Simulation summary

* α-Zn3(PO4)2 in C2/c: r²SCAN elastic constant (C46) -8.9 GPa
* Ba2Te3O10 in #12: r²SCAN gap slope with pressure -148 meV/GPa, calculated gap slope with log volume 7.25 eV, calculated least direct gap slope with log volume 6.85 eV, hydrostatic bulk modulus 49.0 GPa